Calculated properties

* (111) surface of platinum carrying 0.9 F per nm² on the terrace, etch step *PtF5 + *F → PtF6(g) (the Pt is an adatom, and takes F from the terrace), lateral cell area of 1.07 nm²: r2SCAN+rVV10 (remark: its electronic state is in doubt; other bonds change too) Pt-F separation at the saddle point (bond formed in the reaction) 2.55 Å, r(Pt-F) at the TS, bond broken 1.97 Å, lower bound on the magnitude of the transition-state imaginary frequency 174 cm⁻¹